Ca$_3$Mn$_2$O$_5$ in C2/m, no. 12 / r²SCAN+U / largest atomic moment: 4.30 μB / magnetisation: 0.00 T / lead of parallel spins over the best other order: -14 meV per magnetic atom